PBEsol run on α-quartz silicon(IV) oxide (#152) finished: length of lattice vector a = 4.958 angstrom, c = 5.452 angstrom, ρ_calc = 2.579 g/cm³, nearest-neighbor distance averaged over all atoms = 1.621 angstrom, minimum Si–neighbor distance d_min = 1.621 angstrom [observed: a = 4.913 Å (low quartz (α-quartz)), density = 2.65 g/cm³ (α-quartz (low quartz))]
PBE run on diplatinum silicide (#139), at 10 GPa finished: length of lattice vector a = 3.919 angstrom, c = 5.892 angstrom, ρ_calc = 15.35 g/cm³, nearest-neighbor distance averaged over all atoms = 2.451 angstrom, min. Pt–1NN distance = 2.451 angstrom, d_max from Pt to its first coordination shell = 2.946 angstrom [observed: Pt2Si (I4/mmm) at ambient pressure: density = 16.268 g/cm³ (X-ray); Pt2Si (tetragonal, I4/mmm) at ambient pressure: a = 3.933, c = 5.91 Å]
PBE run on ZnCdSn4O6 (#8), (010)-plane biaxial strain: +0.75% finished: length of lattice vector a = 9.972 angstrom, b lattice parameter = 5.486 angstrom, c = 8.659 angstrom, ρ_calc = 5.706 g/cm³, nearest-neighbor distance averaged over all atoms = 2.161 angstrom, min. O–1NN distance = 2.095 angstrom
r2SCAN+rVV10 run on CdSnO2 (P4mm) finished: length of lattice vector a = 3.884 angstrom, c = 4.410 angstrom, ρ_calc = 6.568 g/cm³, nearest-neighbor distance averaged over all atoms = 2.185 angstrom
PBE run on carrollite (copper cobalt sulfide) finished: length of lattice vector a = 9.479 angstrom, ρ_calc = 4.829 g/cm³, nearest-neighbor distance averaged over all atoms = 2.255 angstrom [observed: a = 9.46 Å (spinel), density = 4.8 g/cm³ (carrollite)]
PBE run on WMoAl10 (#149), uniaxially strained by +1% along [1-100] finished: length of lattice vector a = 4.946 angstrom, c = 8.870 angstrom, ρ_calc = 4.888 g/cm³, nearest-neighbor distance averaged over all atoms = 2.754 angstrom, min. Mo–1NN distance = 2.749 angstrom, d_max from Mo to its first coordination shell = 2.868 angstrom
PBE run on Ru2PtNi (#156) finished: length of lattice vector a = 2.723 angstrom, c = 8.514 angstrom, ρ_calc = 13.84 g/cm³, nearest-neighbor distance averaged over all atoms = 2.589 angstrom
PBE+U run on GdAsP2 (#12) finished: length of lattice vector a = 11.01 angstrom, b lattice parameter = 7.470 angstrom, c = 8.064 angstrom, lattice angle β of the conventional cell = 101.0 °
PBEsol run on InAlN2 (Cm), -2.25% uniaxial strain along [010] finished: length of lattice vector a = 12.19 angstrom, b lattice parameter = 3.233 angstrom, c = 5.815 angstrom, ρ_calc = 5.565 g/cm³, nearest-neighbor distance averaged over all atoms = 1.952 angstrom, min. Al–1NN distance = 1.867 angstrom
PBEsol run on Ti3CrMo2N6 (#174) finished: length of lattice vector a = 5.000 angstrom, c = 5.531 angstrom, ρ_calc = 6.538 g/cm³, nearest-neighbor distance averaged over all atoms = 1.987 angstrom, min. Cr–1NN distance = 2.036 angstrom, d_max from Cr to its first coordination shell = 2.036 angstrom
PBE run on MgZn3O4 (#25), uniaxially strained by +1.6% along [100] finished: length of lattice vector a = 3.326 angstrom, b lattice parameter = 6.545 angstrom, c = 4.536 angstrom, ρ_calc = 4.784 g/cm³, nearest-neighbor distance averaged over all atoms = 1.996 angstrom, min. Zn–1NN distance = 1.998 angstrom
PBE+D3(BJ) run on AlB3N4 (#44) finished: length of lattice vector a = 2.638 angstrom, b lattice parameter = 13.25 angstrom, c = 4.705 angstrom, ρ_calc = 2.330 g/cm³, nearest-neighbor distance averaged over all atoms = 1.499 angstrom, min. Al–1NN distance = 1.661 angstrom